First-principles data

amorphous In-Ga mixed oxide with a molar In-to-Ga ratio of 1:5, Ga atom (neighbours O at 1.85, 1.86, 1.89, 1.91 and 2.05 Å; nearest metal Ga at 2.79 Å; 2.59 Å from the defect) at interstitial H (charge +1; as a hydroxyl; nearest metals Ga at 2.3 Å, Ga at 2.6 Å, Ga at 2.8 Å, Ga at 2.8 Å and Ga at 2.8 Å) by HSE06 on r²SCAN geometries (remark: such values missed their lab check; a learned potential made the glass) -> ⁷¹Ga quadrupole coupling constant (C_Q) -5.3 MHz, electric field gradient asymmetry parameter 0.47